Calculated properties

Within GGA-PBEsol, vanadium tantalum niobium carbide (VTaNbC3) (space group P3m1, #156) is found to have a formation energy of -0.58 eV per atom.

A 2D sheet of brucite-type H2CoO2 (1 layer) was studied in rev-vdW-DF2, where its formation energy equals -0.80 eV per atom.

ZnSr2GeN (space group P21/m, #11) was studied in r2SCAN+D3(BJ)-ATM, where its formation energy equals -0.67 eV per atom.

AlTi4SiN2 (space group P-6m2, #187) was studied in PET-MAD-S 1.6 (machine-learned potential), where its formation energy equals -1.32 eV per atom.

Within vdW-DF-C09, ordered Sn0.5Ge0.5Se (space group P21/m, #11) (remark: doubtful: it includes the strain energy of another functional's geometry) is found to have a formation energy of -0.39 eV per atom.

Within HSE, vanadium cobalt nickel silicide (V2CoNi2Si4) (space group P3m1, #156) (remark: doubtful: it includes the strain energy of another functional's geometry) is found to have a formation energy of -0.17 eV per atom.

intermetallic Yb4Ni8Sn3Pb (space group P4/mmm, #123) was studied in HSE, where its formation energy equals -0.11 eV per atom.

Within rev-vdW-DF2, gold aluminum sulfide (AuAlS2) (space group Ibam, #72) is found to have a formation energy of -0.80 eV per atom.

molybdenum arsenide (Mo2As3) (space group C2/m, #12) was studied in PET-OMAD-S (machine-learned potential), where its formation energy equals -0.30 eV per atom.

Within r²SCAN, Sn3Ba4TeS12 (space group Pm, #6) (remark: doubtful: it includes the strain energy of another functional's geometry) is found to have a formation energy of -1.20 eV per atom.

scandium copper selenide (ScCuSe2) (space group C2/m, #12) was studied in GGA-PBEsol, where its formation energy equals -1.13 eV per atom.

Experiment gives AgF2 (Pbca) a formation enthalpy of -360 kJ/mol (298 K). AgF2 (space group Pbcn) was studied in r2SCAN+rVV10+SOC (remark: doubtful: it includes the strain energy of another functional's geometry), where its formation energy equals -1.27 eV per atom.